First-principles data

Within r²SCAN, an O atom (bonded to 1 In and 3 Zn; 3.19 Å from the defect) at interstitial H (charge -1; as a hydroxyl; nearest metals In at 2.4 Å, In at 2.6 Å, Zn at 2.7 Å, Zn at 2.7 Å and In at 2.8 Å) in amorphous In-Zn oxide (In:Zn = 2:1) (remark: not checked against measurements; a learned potential made the glass; it may ionize in a larger cell; metals trap two of the electrons, and in HSE06 such forms are almost never as stable as charge +1; without the cell's charged background, about 0.2 eV higher per unit of positive charge; with the core hole its sign may differ) is found to have an initial-state O 1s core-level binding energy shift relative to the O average in the defect-free film of -0.03 eV and a defect-induced initial-state shift in the O 1s binding energy of the same atom of 0.05 eV.